First-principles data

Compound; Space group; Method; Remark; net magnetic moment μ [μ_B/atom]
LuH2(BH4); Pban; r2SCAN+D4; -; 0.0
Cl2 Zn1; No. 205; r2SCAN; -; 0.0
Ga3 Lu3 O14 W1 Zn2; No. 150; r2SCAN; -; 0.0
Ca1 Cu2 H2; No. 191; r2SCAN; -; 0.0
Ir2Al3Si; Cm; r2SCAN; -; 0.0
Co5 Ir1 Ta2; No. 123; r2SCAN; -; 0.5
Mg3 O4 V1; No. 65; r2SCAN+U; -; 0.0
Fe1 O3 Pb1; No. 146; r2SCAN; -; 0.0
cubic RuSe₂; -; r2SCAN; -; 0.0
La2 Mn1 Ni9; No. 65; r2SCAN; -; 0.5
LuRh4B4; P42/nmc; r2SCAN; -; 0.0
Cu1 S6 Ti3; No. 164; r2SCAN; -; 0.0
LiBF4; I41/amd; HSE06; -; 0.0
As4 Fe1 Ni1; No. 10; r2SCAN; -; 0.0
Hf1 Mo3 Re3; No. 187; r2SCAN+rVV10; -; 0.0
ThCr2Si2-type LaNi₂As₂; -; PBEsol; -; 0.0
MnGeF7; P21; r2SCAN+U+rVV10; the magnetic order is undecided; 0.4
Pb2 Sm1 Tl1; No. 123; PBEsol; 4f moments left out; 0.0
C3 Cu1 N3 Ni2; No. 36; PBEsol; -; 0.2
O6 Sr1 U2; No. 151; r2SCAN; the magnetic order is undecided; 0.2
InTaS3I; Pc; r2SCAN+rVV10; the magnetic order is undecided; 0.1
LaOsP; P213; PBE; -; 0.0
As3 Mn2 Rb1 Zn2; No. 115; r2SCAN+rVV10; -; 0.0
La1 Pt1 Sb1; No. 194; PBE; -; 0.0